rev-vdW-DF2 run on YPI [C2/m] finished: magnetization M = 0.00 μ_B/atom
r2SCAN+rVV10 run on TlPbTe2Br2 [P4mm] finished: magnetization M = 0.00 μ_B/atom
r²SCAN run on TiP2S7 [Fdd2] finished: magnetization M = 0.00 μ_B/atom
r²SCAN run on Ti4RhC3 [R-3m] finished: magnetization M = 0.00 μ_B/atom
r2SCAN+rVV10 run on InCrTe3 [R3c] finished: magnetization M = 0.60 μ_B/atom
r²SCAN run on AgO [C2/m] finished: magnetization M = 0.00 μ_B/atom
r²SCAN run on LaAl2C2 [P-3m1] finished: magnetization M = 0.00 μ_B/atom
r2SCAN+rVV10 run on Tl2Mo3Te3 [Cmcm] finished: magnetization M = 0.00 μ_B/atom